Calculated properties

Ru3ZnSi2 in P4/mmm by r²SCAN -> electronic density of states near the Fermi level (within about 0.2 eV) 0.613 states/eV per atom
In4BaSb2 in C2/m, (010)-oriented surface, 12.7 Å film by GGA-PBEsol -> electronic density of states near the Fermi level (within about 0.2 eV) 0.412 states/eV per atom